Computed values

DFT (r2SCAN) run on Mg2CuAlTe4 (I-42m) finished: bulk modulus = 45 GPa
PET-MAD-S 1.6 (machine-learned potential) run on Nb4GaC2 (R-3m) finished: bulk modulus = 181 GPa